Computed values

crystal  space group  case  theory  result  measured
Y2Au2SnGe  P3m1  1:1 superlattice  r²SCAN  mass per unit volume 9.501 g/cm^3; ⟨d_NN⟩ 2.813 Å; unit-cell parameter a 4.562 Å; lattice parameter c 7.398 Å; average distance from Ge to its 10 nearest neighbors 3.021 Å; average distance from Sn to its 10 nearest neighbors 3.085 Å  -
NaLiTi4O6  P-3m1  1 + 1 superlattice  PBE  mass per unit volume 4.383 g/cm^3; ⟨d_NN⟩ 2.127 Å; unit-cell parameter a 3.034 Å; lattice parameter c 15.09 Å; average distance from Na to its 6 nearest neighbors 2.383 Å; average distance from Li to its 6 nearest neighbors 2.189 Å  -
Mn6AgZnCN  P4mm  1:1 superlattice  PBEsol  mass per unit volume 7.950 g/cm^3; ⟨d_NN⟩ 2.047 Å; unit-cell parameter a 3.789 Å; lattice parameter c 7.696 Å; average distance from N to its 6 nearest neighbors 1.904 Å; average distance from C to its 6 nearest neighbors 1.912 Å  -
Cu  Fm-3m  -  PBE  mass per unit volume 8.805 g/cm^3; ⟨d_NN⟩ 2.569 Å; unit-cell parameter a 3.633 Å; average distance from Cu to its 12 nearest neighbors 2.569 Å  density = 8.92 g/cm³ (cubic, 293 K), a = 3.6 Å (fcc, 298 K)
Au3CuSn2Sb2  P2  2:2 superlattice  r²SCAN  mass per unit volume 10.54 g/cm^3; ⟨d_NN⟩ 2.743 Å; unit-cell parameter a 5.448 Å; lattice constant b 8.716 Å; lattice parameter c 7.533 Å; β (conventional cell) 90.39 deg  -
CuPt-type Ga2AsSb  -  -  LDA  mass per unit volume 5.595 g/cm^3; ⟨d_NN⟩ 2.481 Å; unit-cell parameter a 4.131 Å; lattice parameter c 20.26 Å; average distance from Ga to its 4 nearest neighbors 2.532 Å  -
Ba2AsPBr2  P1  1:1 superlattice  PBEsol  mass per unit volume 4.616 g/cm^3; ⟨d_NN⟩ 2.785 Å; unit-cell parameter a 4.871 Å; lattice constant b 5.365 Å; lattice parameter c 8.646 Å; average distance from As to its 2 nearest neighbors 2.736 Å  -
TaTiB4  P6/mmm  1 + 1 superlattice  PBEsol  mass per unit volume 8.654 g/cm^3; ⟨d_NN⟩ 1.974 Å; unit-cell parameter a 3.057 Å; lattice parameter c 6.449 Å; average distance from Ti to its 12 nearest neighbors 2.358 Å; average distance from Ta to its 12 nearest neighbors 2.423 Å  -
ZrSnS2TeSe  P3m1  1:1 superlattice  PBE+D3(BJ)  mass per unit volume 5.373 g/cm^3; ⟨d_NN⟩ 2.664 Å; unit-cell parameter a 3.745 Å; lattice parameter c 12.23 Å; average distance from Se to its 3 nearest neighbors 2.701 Å; average distance from Te to its 3 nearest neighbors 2.923 Å  -
AlGaSb2  P3m1  2:2 superlattice  r²SCAN  mass per unit volume 4.837 g/cm^3; ⟨d_NN⟩ 2.664 Å; unit-cell parameter a 4.341 Å; lattice parameter c 14.32 Å; average distance from Ga to its 4 nearest neighbors 2.663 Å; average distance from Al to its 4 nearest neighbors 2.671 Å  -
Al3Ga3P2As2Sb2  Pc  2:2 superlattice  PBEsol  mass per unit volume 4.343 g/cm^3; ⟨d_NN⟩ 2.427 Å; unit-cell parameter a 5.738 Å; lattice constant b 8.138 Å; lattice parameter c 13.49 Å; β (conventional cell) 115.2 deg  -
AlInB2N4  P3m1  2 + 2 superlattice  PBEsol  mass per unit volume 4.934 g/cm^3; ⟨d_NN⟩ 1.672 Å; unit-cell parameter a 2.936 Å; lattice parameter c 19.78 Å; average distance from Al to its 4 nearest neighbors 1.849 Å; average distance from In to its 4 nearest neighbors 2.063 Å  -
TiGaAl2Sb2As2  Pmm2  4 + 4 superlattice  PBE  mass per unit volume 4.317 g/cm^3; ⟨d_NN⟩ 2.589 Å; unit-cell parameter a 4.219 Å; lattice constant b 4.220 Å; lattice parameter c 24.41 Å; average distance from Sb to its 4 nearest neighbors 2.682 Å  -
CdAg  P-6m2  3 + 3 superlattice  PBE  mass per unit volume 9.218 g/cm^3; ⟨d_NN⟩ 2.956 Å; unit-cell parameter a 3.060 Å; lattice parameter c 14.68 Å; average distance from Cd to its 12 nearest neighbors 3.083 Å; average distance from Ag to its 12 nearest neighbors 2.995 Å  -
Fe4CoCuNi2  P4/mmm  1:1 superlattice  PBE  mass per unit volume 8.380 g/cm^3; ⟨d_NN⟩ 2.517 Å; unit-cell parameter a 2.520 Å; lattice parameter c 14.46 Å; average distance from Co to its 12 nearest neighbors 2.518 Å; average distance from Cu to its 12 nearest neighbors 2.570 Å  -
FeMoCo3Pt3  P-4m2  1:1 superlattice  PBE  mass per unit volume 14.14 g/cm^3; ⟨d_NN⟩ 2.623 Å; unit-cell parameter a 3.799 Å; lattice parameter c 7.439 Å; average distance from Fe to its 12 nearest neighbors 2.633 Å; average distance from Mo to its 12 nearest neighbors 2.703 Å  -